Calculated properties

Within PBEsol ΔSCF on HSE06 geometries, a Zr atom (bonded to 6 O at 1.99 to 2.61 Å; 2.2 Å from the defect's centre; 0.6 Å into the amorphous ZrO2 from the interface) at an O vacancy (charge +2; 0.3 Å into the amorphous Al2O3 from the interface) in a stack of amorphous ZrO2 on amorphous Al2O3 (remark: atoms' shifts narrowly missed their lab check; one small model of the interface; includes a wider rearrangement of the stack; atoms move off their sites; the defect has rebonded away from its first site) is found to have a total minus initial-state Zr 3d BE shift, both measured from the mean line inside the amorphous ZrO2 with the defect absent of 0.15 eV.